wurtzite AlN, oxygen-titanium pair (O_N–Ti_Al), charge +1, spin 1/2, about Cs symmetry, nucleus: Al with 4 N at 1.88 to 1.89 Å, 3.23 Å from the atom with the most spin | PBEsol on HSE06 geometries | quadrupole coupling eQVzz/h of ²⁷Al -1.40 MHz | net spin on the atom (in its Voronoi cell) 0.012 electrons
θ-Al2O3, gallium-vacancy pair (Ga_Al–V_O), charge -1, spin 1/2, on the Al site with 4 O at a mean 1.77 Å and the O site with 3 Al at a mean 1.79 Å, about C1 symmetry, nucleus: Al with 3 O at 1.81 to 1.88 Å and 1 Ga at 2.42 Å, 2.99 Å from the atom with the most spin | HSE | quadrupole coupling eQVzz/h of ²⁷Al -8.36 MHz | field-gradient asymmetry η 0.42 | net spin on the atom (in its Voronoi cell) 0.200 electrons | net s spin on the atom (in its PAW sphere) 0.001 electrons | net p spin on the atom (in its PAW sphere) 0.042 electrons | net d spin on the atom (in its PAW sphere) 0.022 electrons
anatase TiO2 (I41/amd), Al on Ti's site next to N on O's site, charge +1, spin 1/2, about Cs symmetry, nucleus: Al with 4 O at 1.77 to 1.89 Å and 1 N at 1.88 Å, part of the defect, 1.88 Å from the atom with the most spin | PBEsol on HSE06 geometries | quadrupole coupling eQVzz/h of ²⁷Al -7.81 MHz | net spin on the atom (in its Voronoi cell) -0.001 electrons
β-Ga2O3 (C2/m), Al on Ga's site next to Ca on Ga's site, charge 0, spin 1/2, on the Ga site with 6 O at a mean 2.00 Å and the Ga site with 6 O at a mean 2.00 Å, about C1 symmetry, nucleus: Al with 6 O at 1.88 to 1.96 Å, part of the defect, 1.96 Å from the atom with the most spin | DD-PBE0 on HSE06 geometries | quadrupole coupling eQVzz/h of ²⁷Al 3.18 MHz | net spin on the atom (in its Voronoi cell) -0.007 electrons
bixbyite In2O3 (Ia-3), Al on In's site next to Al on In's site, charge +1, spin 1/2, on the In site with 6 O at a mean 2.18 Å and the In site with 6 O at a mean 2.19 Å, about C1 symmetry, nucleus: Al with 6 O at 1.88 to 2.13 Å, part of the defect, 1.88 Å from the atom with the most spin | HSE | quadrupole coupling eQVzz/h of ²⁷Al -6.24 MHz | field-gradient asymmetry η 0.18 | net spin on the atom (in its Voronoi cell) -0.011 electrons | net s spin on the atom (in its PAW sphere) -0.003 electrons | net p spin on the atom (in its PAW sphere) -0.005 electrons | net d spin on the atom (in its PAW sphere) -0.002 electrons
HfSiO4 (I4_1/amd), aluminum-silicon pair (Al_Si–Si_Hf), charge -2, spin 1/2, about C1 symmetry, nucleus: Al with 4 O at 1.72 to 1.75 Å, part of the defect, 3.34 Å from the atom with the most spin | DD-PBE0 on HSE06 geometries | quadrupole coupling eQVzz/h of ²⁷Al -9.34 MHz | net spin on the atom (in its Voronoi cell) 0.002 electrons
4H-SiC, aluminum substituting for silicon neighboring vanadium substituting for silicon, 4H polytype, charge -1, spin 1/2, on the hexagonal site of Si and the quasi-cubic site of Si, about Cs symmetry, nucleus: Al with 4 C at 1.97 to 2.00 Å, part of the defect, 3.09 Å from the atom with the most spin | HSE | quadrupole coupling eQVzz/h of ²⁷Al 2.95 MHz | field-gradient asymmetry η 0.16 | net spin on the atom (in its Voronoi cell) -0.003 electrons | net p spin on the atom (in its PAW sphere) -0.002 electrons | net d spin on the atom (in its PAW sphere) -0.001 electrons
ordered Hf0.5Zr0.5O2 (Pc), aluminum-tungsten pair (Al_Zr–W_Hf), polar orthorhombic phase, Hf and Zr in alternate (001) planes, charge -3, spin 1, about C1 symmetry, nucleus: Al with 6 O at 1.83 to 2.09 Å, part of the defect, 3.66 Å from the atom with the most spin | HSE | quadrupole coupling eQVzz/h of ²⁷Al -6.55 MHz | field-gradient asymmetry η 0.39 | net spin on the atom (in its Voronoi cell) 0.007 electrons | net s spin on the atom (in its PAW sphere) 0.003 electrons | net p spin on the atom (in its PAW sphere) 0.003 electrons | net d spin on the atom (in its PAW sphere) 0.001 electrons